{"formula": "Si substituting for Ni at the coincidence interface of Si-terminated NiSi2(111) with O-terminated α-quartz SiO2(0001)", "case": "most stable site, one antisite atom per 0.88 nm², matched at 7:4 surface cells, rotated by 19.1°, SiO2 strained by 2.4% and 2.4%", "xc": "DFT (r2SCAN)", "remark": "an idealized interface, with no sites tried inside the SiO2; the partner has distorted", "shortest Si-Ni distance from the antisite atom [Å]": 2.38, "shortest Si-Si distance from the antisite atom [Å]": 2.39, "shortest Si-O distance from the antisite atom [Å]": 3.22, "Bader charge of the Si antisite atom [e]": 0.23, "Voronoi volume of the Si antisite atom [Å³]": 15.1}